{"compound": "P4_12_12 Ti5Si4(101) on an I4/mmm Ba2HfS4(001) substrate, coincidence cell 2", "method": "r²SCAN+rVV10", "minimum interfacial distance [Å]": 2.39, "interface dipole barrier [eV]": 2.25}
{"compound": "P6_3/mmc TaS2(0001) on a Pm-3m BaSnO3(100) substrate", "method": "r²SCAN+rVV10", "minimum interfacial distance [Å]": 2.79, "interface dipole barrier [eV]": 0.0941}